DFT results

When substitutional P on Ge site 3 of plane 5, with 2 Ge and 2 Si nearest neighbors, in sample 22 of an amorphous Ti0.50(Si,Ge)0.50 contact to Si0.5Ge0.5 is calculated with r2SCAN (VASP, unrelaxed, k points: 4), the ΔE_seg (bulk reference) is -0.31 eV and the ΔSBH for electrons is -0.770 eV.
We ran r2SCAN (VASP, relaxed, k points: 4) on B substituting for Si in plane 4 (site 4, 4 Si neighbors) at the a-Ti0.50Si0.50/Si interface, sample 14 and found that its ΔE_seg (bulk reference) is -0.54 eV, its ΔSBH for electrons is 0.499 eV and its change in volume relative to the undoped structure is -9.67 Å³.